At the PBEsol level, NiFe2 (110) (Cmme, #67) (t_film = 4.6 Å) shows a net spin moment of 2.0 μ_B/atom.
According to r²SCAN, Fe3Ge (111) (Pm-3m, #221) (t_film = 6.3 Å) has a net spin moment of 2.0 μ_B/atom.
At the LDA level, the (110) surface of CoFe (Pm-3m) (3.9 Å film) shows a net spin moment of 2.1 μ_B/atom.
At the r²SCAN level, a 2D sheet of Ga2NiS4 (P-3m1, #164) (2L) (remark: not the ground state) shows a net spin moment of 0.3 μ_B/atom.
At the SCAN level, RhIrBa2Sr2O8 (Amm2, #38) shows a net spin moment of 0.1 μ_B/atom.
At the PBE+D2 level, Co2Fe (0001) (P-3m1, #164) (t_film = 12.1 Å) shows a net spin moment of 2.0 μ_B/atom.
According to PBEsol, MnSb (P6_3/mmc, #194) has a net spin moment of 1.4 μ_B/atom. Experimentally, it has a saturation moment per atom of 1.75 μB (NiAs type, extrapolated to 0 K).
At the rVV10 level, MnPS3 (C2/m) (remark: not the ground state) shows a net spin moment of 1.0 μ_B/atom.
According to LDA+U, CrCuS2 (11-20) (R3m, #160) (t_film = 5.3 Å) has a net spin moment of 0.8 μ_B/atom.
At the LDA level, NiCo (11-20) (R-3m, #166) (t_film = 4.9 Å) shows a net spin moment of 1.2 μ_B/atom.
At the vdW-DF level, CsCl-type CoTi (110) (t_film = 4.2 Å) shows a net spin moment of 0.0 μ_B/atom.
According to PBE, FeSb2 (010) (Pnnm, #58) (t_film = 16.3 Å) has a net spin moment of 0.4 μ_B/atom.